According to r²SCAN, Al1 K1 Te2 (space group I-42d) has an atomic volume of 36 Å^3/atom.

According to r²SCAN, Fe3 Ga2 (space group C2/m) has a bulk modulus B<sub>0</sub> of 116 GPa.

According to r2SCAN+rVV10, In4 Mg1 Sn1 (space group P-6m2) has a magnetization M of 0.0 μ_B/atom.

At the r²SCAN level, Br36 Hf1 Mg6 Pd5 (01-12) (space group P321) (remark: perhaps lowered by a distortion) shows a surface formation energy of 0.2 J m⁻².

According to HSE06, Li2ZnGeSe2S2 (space group C2) has a computed smallest direct gap of 3.46 eV and a computed band gap with SOC of 3.25 eV.

At the HSE06 level, Cd1 O3 Zn2 (space group Cmc2<sub>1</sub>) shows a computed band gap E<sub>g</sub> of 1.9 eV.

At the HSEsol level, Cd4 Ge1 Mg4 Se16 Zn7 (space group I-4) shows a magnetization M of 0.0 μ_B/atom.

At the r2SCAN+rVV10 level, As1 Cd1 K1 (space group Pnma) shows a calculated density of 4.95 g/cm³, an energy relative to competing phases of 14 meV per atom and an atomization energy per atom of 2.31 eV/atom.

According to G0W0@r2SCAN (with r2SCAN's spin-orbit coupling added), Bi3 Hf1 K3 S8 (space group R-3m) has a computed direct QP gap (G₀W₀+SOC) of 1.75 eV and a computed E<sub>g</sub>,dir − E<sub>g</sub> (G0W0+SOC) of 0.00 eV.

According to r²SCAN, Cu15 N16 S16 Zr16 (space group R3m) has a calculated density of 5.75 g/cm³, an energy relative to competing phases of 44 meV per atom, an atomization energy per atom of 5.64 eV/atom and a density of states at the Fermi level of 0.08 per eV per atom.

At the r²SCAN level, Ca1 Ga1 Ni2 (001) (space group Pmma) (spin polarisation off) shows an electron work function of 3.3 eV.

At the HSE06 level, Al6 As16 Be5 Si5 (space group P-4) shows a magnetization M of 0.0 μ_B/atom.